[r2SCAN] LaNi2P2 [I4/mmm, No. 139]: electronic density of states near the Fermi level (within about 0.2 eV) = 0.398 states/eV per atom
[optB88-vdW] PtTe [P6_3/mmc, No. 194]: electronic density of states near the Fermi level (within about 0.2 eV) = 0.608 states/eV per atom, ⟨vF⟩ = 5.985 10⁵ m/s
[optB88-vdW] Hf2Mg2Pd [I4/mmm, No. 139]: electronic density of states near the Fermi level (within about 0.2 eV) = 0.973 states/eV per atom
[PBEsol] titanium monosulfide (TiS) [P-6m2, No. 187], +0.75% shear strain between [1-100] and [0001]: electronic density of states near the Fermi level (within about 0.2 eV) = 0.189 states/eV per atom, ⟨vF⟩ = 2.223 10⁵ m/s, elastic strain energy = 0.401 meV per atom, shear component of the stress tensor = 1.201 GPa
[r2SCAN] NbS2Se2Sn [P-3m1, No. 164]: electronic density of states near the Fermi level (within about 0.2 eV) = 0.358 states/eV per atom
[optB88-vdW] Cu2O2PbSrTe2 [P3m1, No. 156]: electronic density of states near the Fermi level (within about 0.2 eV) = 0.544 states/eV per atom
[HSE06] GeLa2Ni3 [R-3m, No. 166] (remark: doubtful: it relaxed to a cell whose proportions differ from the given one's by over 8%): electronic density of states near the Fermi level (within about 0.2 eV) = 0.527 states/eV per atom
[vdW-DF-C09] Ag3BCa [P-6m2, No. 187]: electronic density of states near the Fermi level (within about 0.2 eV) = 0.410 states/eV per atom
[LDA] AgMgSr [P4/nmm, No. 129], on the lattice of SrMgZn: electronic density of states near the Fermi level (within about 0.2 eV) = 0.631 states/eV per atom
[rSCAN] titanium nitride (TiN), +3.6% shear strain between [001] and [110]: electronic density of states near the Fermi level (within about 0.2 eV) = 0.405 states/eV per atom, ⟨vF⟩ = 7.248 10⁵ m/s, direction-averaged Drude plasma frequency = 7.867 eV, direction-averaged ρλ = 5.990 10⁻¹⁶ Ω m², elastic strain energy = 6.760 meV per atom, shear component of the stress tensor = 6.350 GPa [experimental value: unstrained TiN (Fm-3m): plasma energy = 7 eV]
[rev-vdW-DF2] AlCu [P2/m, No. 10]: electronic density of states near the Fermi level (within about 0.2 eV) = 0.326 states/eV per atom
[r2SCAN+D3(BJ)] F6NO2Pt [Cmmm, No. 65]: electronic density of states near the Fermi level (within about 0.2 eV) = 0.540 states/eV per atom, spin polarization P close to the Fermi level = -93.77 %, maximum atom-resolved spin moment = 0.424 μB